First-principles data

compound & case & method & remark & E$_{m}$ into a neighbouring V_Ru [eV] \\
\hline
Mg-for-Ru substitution in amorphous Ru$_{50}$Zr$_{50}$ & mean over sites & RPBE on r2SCAN geometries & not checked against measurements; a learned potential made the glass; some hops end in hardly any well; sites were chosen for an easy hop of the host's atom & 0.61 \\